{"formula": "Zr3TiC2In2", "sg": "P3m1", "xc": "GGA-PBEsol", "remark": "without LO-TO splitting", "highest zone-center phonon [cm-1]": 602}
{"formula": "Al3GaSe6", "sg": "No. 8", "case": "(001) in-plane biaxial strain of +1.5%", "xc": "r²SCAN", "theoretical smallest direct gap [eV]": 2.563}